Simulation summary

r²SCAN gives an O atom (bonded to 4 Zn; 3.63 Å from the defect) at interstitial H (charge +1; as a hydroxyl; nearest metals Zn at 2.6 Å, Zn at 2.7 Å, Zn at 2.8 Å, Zn at 3.0 Å and Zn at 3.0 Å) in amorphous gallium zinc oxide with an atomic Ga:Zn ratio of 1:5 (remark: such values missed their lab check; a learned potential made the glass; includes a lasting rearrangement of the glass) a ¹⁷O quadrupole coupling constant (C_Q) of -2.33 MHz and an EFG asymmetry parameter η of 0.28.
scalar-relativistic MP2 gives an isolated Cr⁰–Rb⁰ atom pair (lowest electronic state found, classical scattering by the repulsive part of the potential, by centre-of-mass energy) (remark: not checked against measurements; less sure, as one determinant describes the pair poorly) a transport cross-section σtr at E = 100 eV of 3.99 Å², a transport cross-section σtr at E = 300 eV of 2.44 Å², a transport cross-section σtr at E = 1000 eV of 1.29 Å² and a transport cross-section σtr at E = 3000 eV of 0.639 Å².